Task: estimate the DD-RSH-CAM result for Cu on Mo's site in 2H-MoS2 (P63/mmc) (remark: this charge state isn't settled).
Answer: distance from the Cu atom to its nearest neighbour, S (charge 0) 2.31 Å, displacement of the Cu atom from the lattice site (charge 0) 0.37 Å, distance from the Cu atom to its nearest neighbour, S (charge -1) 2.32 Å, displacement of the Cu atom from the lattice site (charge -1) 0.36 Å, distance from the Cu atom to its nearest neighbour, S (charge -2) 2.33 Å and displacement of the Cu atom from the lattice site (charge -2) 0.29 Å